Simulation summary

formula & space group & system & method & remark & local spin population from Voronoi analysis [electrons] & integrated s spin density inside the atomic PAW sphere [electrons] & Np↑ − Np↓ in the atom's PAW sphere [electrons] & d-projected spin magnetization within the atom's PAW sphere [electrons] \\
\hline
HfO2 & Pca21 & Sr on Hf's site next to a vacancy of O, charge +1, spin 1/2, on the O site with 3 Hf at a mean 2.10 Å, about C1 symmetry, nucleus: Hf with 7 O at 2.05 to 2.26 Å, 2.08 Å from the atom with the most spin & hybrid DFT (HSE06) & this charge is never the stable one; the electron may be partly the host's own & -0.014 & -0.001 & -0.001 & -0.013 \\